Computed values

According to r2SCAN+rVV10, the reaction ZnEt2 → ZnEt* + Et* (ZnEt2 = diethylzinc) on amorphous Al2O3 surface bearing 7.2 OH groups per nm² (supercell area of 1.11 nm²) (remark: one patch of a glass that a learned potential made; other bonds change too; the slab has a lower form) has a Zn-O distance at the transition state (a bond that the reaction forms) of 2.15 Å, a C-Al distance at the transition state (a bond that the reaction forms) of 2.08 Å, a Zn-C distance at the transition state (a bond that the reaction breaks) of 2.56 Å and a lower bound on the transition state's imaginary frequency of 40 cm-1.